La4MgRu in F-43m / DFT-r2SCAN / K_0: 45 GPa
LaScPd4 in Cmcm / DFT-r2SCAN / number of 4d electrons per palladium atom in filled states: 9.3 / occupied Pd 4d band center relative to the Fermi level: -3.33 eV
CsMnSbCl6 in P312 / r²SCAN+U+rVV10 / Mn-projected spin moment magnitude from a calculation with spin-orbit coupling: 4.50 μB / total spin magnetic moment with spin-orbit coupling: 5.00 μB per formula unit
CaHCl2 in C2/m / r²SCAN+rVV10 shifted to the HSE06 gap / lowest photon energy with direct absorption coefficient α_dir ≥ 1 μm⁻¹: 7.51 eV / calculated absorption threshold measured from the band-gap energy: 0.37 eV / lowest photon energy with direct absorption coefficient α_dir ≥ 10 μm⁻¹: 7.77 eV / α_dir(589 nm): 0.00 per μm / η_max of an ideal 0.5 μm thick solar cell (direct transitions only): 0.0 %